We ran r²SCAN+rVV10 on a free-standing (111) slab of polar orthorhombic (Pca21) Hf0.5Zr0.5O2 with 6 cation layers (polar axis c, Hf and Zr in alternate planes, with 1 × (OH⁻ added on the positive face and H⁺ added on the negative face), doped with 2 N for O and 1 O vacancy per 45 Å² cell, dopants in the outermost cation layer at the polarization's negative face) (remark: this method missed its lab check; includes a lasting rearrangement of the host) and found that its dopant segregation energy ΔE_seg from the middle of the film (negative when favoured) is -0.774 eV per N.

We ran PBEsol on r²SCAN+rVV10 geometries on a free-standing (100) slab of polar orthorhombic (Pca21) HfO2 with 6 cation layers (polar axis c, 1×2 cell, bare, doped with 1 N for O and 1 F for O per 51 Å² cell, dopants in the outermost cation layer) (remark: the same calculation in r2SCAN+rVV10 missed its lab check; the doped film is only metastable with the dopants in the middle) and found that its dopant segregation energy ΔE_seg from the middle of the film (negative when favoured) is -0.925 eV per N.